1. ordered CsI0.75Cl0.25 (space group #229): DFT (LDA) m_h* (harmonic average over directions) 0.680 m_0, arithmetic mean of the Voigt and Reuss shear moduli 10.48 GPa, polycrystalline Young's modulus (Hill) 26.30 GPa, highest zone-center phonon frequency of the computed cell 89.99 cm^-1, isotropic Poisson ratio (VRH) 0.254, speed of sound (longitudinal, polycrystalline) 2.554 km/s
2. α-LiAlO2 (space group R-3m), +1.6% biaxial strain in the (11-20) plane: DFT-PBEsol theoretical E_gap 6.1 eV
3. fcc Ca (space group Fm-3m), at 1.5 GPa: r²SCAN+D3(BJ) ⟨v_F⟩ 4.186 10⁵ m/s
4. boron thiophosphate (BPS4) (space group #82): MACE-MPA-0 (machine-learned potential) (remark: without LO-TO splitting) highest Γ-point phonon frequency 579 cm^-1